First-principles data

- Ir(acac)(CO)<sub>2</sub>(a) → Ir(CO)<sub>2</sub>(a) + acac(a) on O-covered Ir(211), 7.7 O per nm², 1.82 nm² cell, acac: acetylacetonate: rev-vdW-DF2 stretched Ir-O bond length in the TS geometry (bond breaking) 2.73 Å, magnitude of the TS imaginary frequency with the slab atoms held fixed 130 cm-1, net Bader charge on the adsorbate in the activated complex -0.05 e, zero-point vibrational energy correction to the forward reaction barrier -0.04 eV